formula  space group  system  experiment  method  remark  result
TiTe  Pnma  (010) surface, 11.0 Å film  -  HISS+SOC  -  ionization potential (IP) 4.6 eV
Fe4PtNi3  Pmma  neutral Ni vacancy (site 2 of 3), 32-atom cell, from the pure elements  -  r²SCAN  -  formation enthalpy 2.0 eV
Zr2GaN (11-20)  No. 160  film 4.8 angstroms in thickness  -  r2SCAN+SOC  doubtful: it includes the strain energy of another functional's geometry  surface energy σ 1.8 J m⁻²
Ag4CdGe2S7  No. 9  substitutional Pb impurity at the Ge site (Pb_{Ge}) (site 2 of 2), site fraction 1/4  -  PBEsol  -  calculated widest band gap in the vicinity of the Fermi level 0.457 eV; calculated energy separation between the highest filled and lowest empty states 0.138 eV
B-Nb2O5  No. 15  substitutional vanadium impurity at the Nb site, site fraction 1/8  Nb2O5 (phase not stated): band gap = 3.4 eV (n-type)  GW (G0W0 from r2SCAN)  -  calculated widest band gap in the vicinity of the Fermi level 3.970 eV; calculated energy separation between the highest filled and lowest empty states 3.970 eV
ordered Ba0.5Sr0.5CaZnN2  No. 38  -  -  SevenNet-0 (machine-learned potential)  -  volume 19 Å³ per atom
CoNiGe2 (010)  No. 31  film 5.3 angstroms in thickness  -  PBEsol  -  surface energy σ 2.3 J m⁻²
BaCu2Al  R-3m  (10-10) surface, 3.7 Å film  -  PBEsol  -  workfunction 3.5 eV